1. the reaction SiHCl2* → SiHCl* + Cl* on Si-terminated IrSi(011) (axes b < a < c): optB88-vdW//rev-vdW-DF2 (remark: the same calculation in rev-vdW-DF2 missed its lab check) activation barrier from the adsorbed reactant 0.06 eV
2. elementary step RuHF₄* + * → RuF₄* + H* on Ru(0001): rev-vdW-DF2 (remark: this method missed its lab check; further bonds break past the saddle) activation barrier from the adsorbed reactant 0.17 eV
3. elementary step Si₂Cl₆* + * → SiCl₂SiCl₃* + Cl* on Mo₃Si(110) with Si termination: r2SCAN+rVV10//rev-vdW-DF2 (remark: the same calculation in rev-vdW-DF2 missed its lab check; DFT didn't follow the whole path) activation barrier from the adsorbed reactant 0.07 eV, energy of the transition state relative to the gas-phase reactant -0.64 eV
4. conversion of adsorbed Hf(NH₃)I₃ to adsorbed Hf(NH₂)(HI)I₂ on the Hf/N-terminated HfN(100) surface: optB88-vdW//rev-vdW-DF2 (remark: the same calculation in rev-vdW-DF2 missed its lab check; the program warned about an electronic state) activation barrier from the adsorbed reactant 1.59 eV
5. decomposition of adsorbed CHCCCHCHC to adsorbed CCHCHC and adsorbed CHC on the Rh(211) surface: rev-vdW-DF2 (remark: this method missed its lab check) activation barrier from the adsorbed reactant 1.06 eV
6. H loss from BH₂N(C(CH₃)(NCH₃))(CH₃)* to give BHN(C(CH₃)(NCH₃))(CH₃)* + H* on the Cu(111) facet: optB88-vdW//rev-vdW-DF2 (remark: the same calculation in rev-vdW-DF2 missed its lab check) activation barrier from the adsorbed reactant 0.78 eV, energy of the transition state relative to the gas-phase reactant -0.42 eV
7. dissociation of adsorbed SiH₂Cl₂ into adsorbed SiHCl₂ and H on the Ni/Si-terminated NiSi(111) surface: RPBE//rev-vdW-DF2 (remark: the reactant is unbound in this method, so this means little) activation barrier from the adsorbed reactant 0.28 eV
8. elementary step CH₂NH* + * → CH₂N* + H* on Mo(111): optB88-vdW//rev-vdW-DF2 (remark: the same calculation in rev-vdW-DF2 missed its lab check) activation barrier from the adsorbed reactant 1.13 eV, energy of the transition state relative to the gas-phase reactant -1.21 eV
9. elementary step CH₃CH(CH₃)NCHCNC(CH₂)CH₂* + * → CH₃CH(CH₂)NCHCNC(CH₂)CH₂* + H* on Ni(111): RPBE//rev-vdW-DF2 activation barrier from the adsorbed reactant 1.08 eV
10. elementary step CHCH(CH)O* + * → CHCH(C)O* + H* on Ir(211): r2SCAN+rVV10//rev-vdW-DF2 (remark: the same calculation in rev-vdW-DF2 missed its lab check) activation barrier from the adsorbed reactant 0.79 eV
11. dissociation of adsorbed SiF₃N(CH₃)₂ into adsorbed N(CH₃)₂ and SiF₃ on the Si-terminated C54 TiSi₂(111) surface: RPBE//rev-vdW-DF2 (remark: the barrier may be too low, as DFT didn't follow the whole path; DFT didn't follow the whole path; the reactant is unbound in this method, so this means little) activation barrier from the adsorbed reactant 0.93 eV
12. the reaction Co(CH2CHCH2)* → Co* + CH2CHCH2* on Co/Si-terminated CoSi(100) precovered with 15.4 Si per nm², 1.17 nm² cell: RPBE//rev-vdW-DF2 (remark: the surface itself rearranges; the layer rearranges into a higher form than its reference, and a lower one may exist) activation barrier from the adsorbed reactant 0.85 eV, reverse activation barrier from the separately adsorbed products 1.61 eV, energy of the transition state less that on the clean surface, both relative to the gas -1.20 eV